DFT results

1. α-cristobalite SiO2(101) with 4.9 single silanols per nm², band of the rock of CH3 bonded to C (the 2nd highest in wavenumber of 3 such; 2 modes per cell) at the reacting site after the step O-H* + Hf(NEtMe)4 → O-Hf(NEtMe)3* + HNEtMe, 1.6 nm² cell: r2SCAN+rVV10 (remark: such values missed their lab check in r2SCAN+rVV10; the product may have lower forms) harmonic wavenumber of the band's lowest mode 889 cm-1, harmonic wavenumber of the band's highest mode 899 cm-1
2. otherwise hydrogen-terminated Si(110) surface, band of the bend of SiH bonded to three Si (2 modes per cell) at the reacting site after the step SiH4(g) → SiH3* + H* (at two bonded surface atoms (bare Si and bare Si)), lateral cell size 1.3 nm²: r2SCAN+rVV10 (remark: the product may have lower forms) harmonic wavenumber of the band's lowest mode 624 cm-1, harmonic wavenumber of the band's highest mode 637 cm-1